According to DFT-PBEsol, a (112̄0)-oriented BaPd₂Ge surface in R3̄m (d_slab = 4.4 Å) has a theoretical energy gap of 0.00 eV.
According to r2SCAN+rVV10, the (101) surface of SrNi4In2 in I4/mcm (13.8 Å film) has a theoretical energy gap of 0.00 eV.
At the DD-r2SCANH level, Fr₃CsCuBr₃ in Amm2 shows a theoretical energy gap of 3.72 eV.
At the hybrid DFT (HSE06) level, the (101) facet of magnesium sulphide (MgS) in P4₂/mnm (d_slab = 10.5 Å) shows a theoretical energy gap of 4.16 eV.
At the HSEsol level, TaNb₂WC₄ in R3m shows a theoretical energy gap of 0.00 eV.
At the HSE12s level, a (0001)-oriented CoNi₃Cu₂ surface in P3̄m1 (d_slab = 6.1 Å) shows a theoretical energy gap of 0.00 eV.
According to r2SCAN+SOC, a (0001)-oriented ZrTi₂Ni₉ surface in R3̄m (d_slab = 6.2 Å) has a theoretical energy gap of 0.00 eV.
Measurements on NiMn (L1_0, P4/mmm) find a band gap of 0 eV (a metal, no gap). According to BLYP, B2 NiMn has a theoretical energy gap of 0.00 eV.
According to hybrid DFT (HSE06), the (110) facet of caesium hexafluorotitanate (Cs₂TiF₆) in Fm3̄m (d_slab = 6.4 Å) has a theoretical energy gap of 7.38 eV.
At the HSE06+D3 level, Li4H16AsP3C4O12 in P1 shows a theoretical energy gap of 7.14 eV.
At the hybrid DFT (HSE06) level, a (101̄0) surface slab of Sc₃Ru₂NiSn₃ (approximately 13 Å thick, indexed in the ordered unit cell, with Ti on the outermost Sc sites) shows a theoretical energy gap of 0.00 eV.
According to r2SCAN+rVV10, Pd₂Te in I4/mmm has a theoretical energy gap of 0.00 eV.
According to hybrid DFT (HSE06), Sc₄Pd₂AgIn in R3̄m has a theoretical energy gap of 0.00 eV.
According to r2SCAN+SOC, the (001) surface of SrGeN2 in P21/c (7.9 Å film) has a theoretical energy gap of 1.72 eV.
At the HISS level, the (100) surface of KP in P212121 (15.0 Å film) (remark: doubtful: the gap is so narrow that the bands may be crossed or inverted) shows a theoretical energy gap of 0.03 eV.
At the HISS level, a (112̄0)-oriented InAu₂Sb surface in R3̄m (d_slab = 8.3 Å) shows a theoretical energy gap of 0.00 eV.
According to vdW-DF-C09, the (110) surface of Mg4ZnGa in P4/mmm (6.9 Å film) has a theoretical energy gap of 0.00 eV.
According to PBEsol+DMFT, TiNiAl₃ in Cmcm has a theoretical energy gap of 0.00 eV.
At the HISS level, the (001) surface of Cs2PaF7 in C2/c (3.5 Å film) shows a theoretical energy gap of 7.82 eV.
At the evGW0@r2SCAN level, barium hexafluorohafnate (BaHfF₆) in Cmme shows a theoretical energy gap of 11.47 eV.
According to PBEsol0, NaAgGa₂Te₄ in I4̄2m has a theoretical energy gap of 1.42 eV.
According to DFT-PBEsol, the (11-20) surface of SrGa5 in P6/mmm (11.4 Å film) has a theoretical energy gap of 0.00 eV.
According to HISS, the (010) surface of SnGeTe2 in Cm (4.3 Å film) has a theoretical energy gap of 1.04 eV.
According to r2SCAN+SOC, Y₂Rh₃Si in P6₃/mmc has a theoretical energy gap of 0.00 eV.